- cubic MgCuSn intermetallic [F-43m, #216]: the RPA on formation and cohesion (on PBEsol's orbitals) (remark: from white Sn) RPA-calculated E$_{form}$ -0.22 eV per atom